When Co substituting for Ge in rutile GeO₂ (charge -2, spin 3/2, about D2h symmetry, nucleus: Ge with 6 O at 1.81 to 1.93 Å, 2.84 Å from the atom with the most spin, mean of 2 alike) is calculated with PBEsol on HSE06 geometries, the e²qQ/h of ⁷³Ge is -28.4 MHz and the integrated spin magnetization in the atom's Voronoi volume is -0.002 electrons.